wurtzite aluminum nitride, O substitutional on N, 25% O-doped
functional: PBEsol
remark: doubtful: the moment doesn't fit the electron count, so bands are partly filled on this k-mesh
calculated largest energy gap near the Fermi level: 2.126 eV
calculated energy of the lowest unoccupied state relative to the highest occupied state: 0.000 eV
experiment: undoped AlN (hexagonal, P63mc): band gap 6.0 eV

ordered In0.2Ga0.4Al0.4Sb (11-20) in R3m, 6.7 Å thick layer
functional: PBE
calculated lowest direct band-gap energy E_dir: 0.421 eV

Ni2B (dinickel boride) in I4/mcm, (1 0 1) surface, 8.0 Å thick layer
functional: r²SCAN
work function: 4.9 eV

LiCuS in P63/mmc, (11-20) surface, 3.9 Å film
functional: B3LYP
calculated band-gap energy: 3.9 eV
experiment: LiCuS (phase not stated): optical gap 2.5 eV (assuming forbidden direct transition, sputtered film, optical transmission and reflection)

gamma-nickel (1 1 1), 4.0 Å thick layer
functional: WC
remark: doubtful: it includes the strain energy of another functional's geometry
surface formation energy: 2.3 J/m^2
experiment: Ni (Fm-3m): mean surface energy 1.81 J/m² (solid at melting point)

Ni2Ir3 in C2/m
functional: PBEsol
volume: 13 A^3/atom

PbBr2 (lead(II) bromide) in R-3m, two-dimensional (2D) nanosheet, 3-layer slab
functional: r2SCAN+rVV10
IP: 7.2 eV

In2Sc3Y2N7 in Imm2, Pb substitutional on In (site 1 of 2), substitution level 1/4
functional: PBEsol
remark: doubtful: it includes the strain energy of another functional's geometry
substitution energy: 2.0 eV

Ge5SiP6 in Cm
functional: PBE+D3
remark: doubtful: the gap is so narrow that the bands may be inverted
directionally averaged hole effective mass (harmonic mean): 0.257 m0

YOCl, sheet
functional: PBE
IP: 7.5 eV

Si5C in Imm2, neutral C vacancy defect, 30-atom supercell
functional: LDA
remark: doubtful: the average over energy may be far from the value at the Fermi level itself, and can even change the other way
mean density of states in a window of roughly ±0.4 eV centred on E_F: 0.131 states/eV per atom

ordered KTa0.5Nb0.5O3 in Fm-3m, neutral K vacancy defect, 40-atom supercell
functional: r²SCAN
average outward displacement of the defect's nearest neighbors: 0.020 Å
maximum host-atom displacement Δr_max: 0.153 Å

hexagonal vanadium disilicide (0001), 4.2 Å thick layer
functional: PBE
surface formation energy: 2.1 J/m^2

B1 zirconium nitride (0 0 1), 18.2 Å thick layer
functional: PBE
mean density of states in a window of roughly ±0.2 eV centred on E_F: 0.312 states/eV per atom

SiSSe in P3m1
functional: LDA
m_e*: 0.33 m0

CuNi3Pt2 (0 0 1) in P2/m, 18.7 Å thick layer
functional: PBE
remark: doubtful: it includes the strain energy of another functional's geometry
surface formation energy: 1.4 J/m^2